Calculated properties

When the (110) surface of LaPt in Fm-3m (8.4 Å film) is calculated with r²SCAN+SOC, the E_surf is 1.07 J m-2.
We ran r²SCAN on MoSi2-type Au2Al and found that its D(E) averaged from about 0.4 eV below to about 0.4 eV above EF is 0.223 states/eV per atom.